Computed values

Rh$_2$Ni$_3$ (space group Immm), -1.5% equibiaxial strain in (100), other strain components zero by hybrid DFT (HSE06) => net magnetization 1.01 μB per atom